Calculated properties

- TaSnSe4, sheet, +2.4% biaxial strain in its plane: PET-OMat-S (machine-learned potential) energy relative to the unstrained structure 8.583 meV atom⁻¹, average in-plane stress σ2D (+ tensile, − compressive) 1.282 N/m
- GeSb₂Se₄, isolated sheet, uniaxial ΔL/L0 = -2% along the in-plane direction orthogonal to a shortest lattice vector: DFT (LDA) energy relative to the unstrained structure 2.431 meV atom⁻¹, 2D uniaxial stress σ (positive in tension) -2.072 N/m
- CaMgH₄ (calcium magnesium hydride) (P2₁/m), (010) plane strained biaxially by -0.75%: DFT (LDA) (remark: doubtful: it relaxed to a cell whose proportions differ from the given one's by over 8%) energy relative to the unstrained structure 0.341 meV atom⁻¹, mean in-plane stress (negative in compression) -0.762 GPa
- WMoSe₄ (tungsten molybdenum selenide) (P-6m2), (0001) plane strained biaxially by +1.5%: PET-OMat-S+D3(BJ) (machine-learned potential) energy relative to the unstrained structure 5.944 meV atom⁻¹, mean in-plane stress (negative in compression) 3.134 GPa
- Ge₃SiO₈ (P2/m), (100) plane strained biaxially by +1%: PET-MAD-S 1.6+D3(BJ) (machine-learned potential) energy relative to the unstrained structure 2.623 meV atom⁻¹, mean in-plane stress (negative in compression) 4.687 GPa
- Cd4Te3Se (P-43m), -3% biaxial strain in the (111) plane: DFT (LDA) energy relative to the unstrained structure 15.34 meV atom⁻¹, mean in-plane stress (negative in compression) -2.527 GPa
- GaAlO₃ (gallium aluminum oxide) (Cm), uniaxial strain ε = +3% along [100]: SevenNet-l3i5 (machine-learned potential) energy relative to the unstrained structure 4.487 meV atom⁻¹, applied uniaxial stress (σ > 0 for tension) 4.674 GPa
- intermetallic CoFe (R-3m), uniaxial strain ε = +1.5% along [0001]: PET-OMat-S (machine-learned potential) energy relative to the unstrained structure 1.604 meV atom⁻¹, applied uniaxial stress (σ > 0 for tension) 3.022 GPa